DFT results

trigonal Y₂ThO₄F₂ (space group P3̄m1) / HSE06 / theoretical least direct gap 6.48 eV
fluorite-type HgF₂ / GGA-PBE / net magnetic moment 0.00 μB per atom
CsHg2AuI6 (space group P1) / HSE06 / theoretical least direct gap 2.82 eV
rhombohedral Na₃Mg₂Cd₄P₅ (space group R3̄m) / HSE06 / theoretical band gap 1.09 eV
orthorhombic Rb₂AgBi (space group Cmcm) / r²SCAN / density 5.09 g/cm³ / cohesive energy 2.07 eV/atom
cubic Rb₂MnVCl₆ (space group Fm3̄m) / GGA-PBE / formation energy -1.50 eV per atom
monoclinic KOs₂O₆ (space group C2/m) / GGA-PBE / formation energy -1.07 eV per atom
hexagonal Mo₂P₃ (space group P6̄m2) / r²SCAN / net magnetic moment 0.00 μB per atom
cubic Cs₂ThBr₆ (space group Fm3̄m) / r²SCAN+rVV10 / formation energy -2.09 eV per atom
SrGd2Al2O7 (space group I4/mmm) / r²SCANh / largest atomic moment 6.87 μB / magnetisation 0.00 T / lead of parallel spins over the best other order -1 meV per magnetic atom
orthorhombic LiHS·H₂O (space group Cmc2₁) / optB86b-vdW / density 1.34 g/cm³ / energy above competing phases -9 meV/atom
tetragonal Rb₂MnCl₅ (space group P4/mmm), bands: r2scan, kelvin: 600 / r²SCAN+DMFT on the frontier bands at 600 K, paramagnetic / paramagnet's gap by DMFT on the frontier bands 2.1 eV / paramagnet's lasting local moment along one axis by DMFT on the frontier bands 3.9 μB / instantaneous local moment along one axis by DMFT on the frontier bands 3.88 μB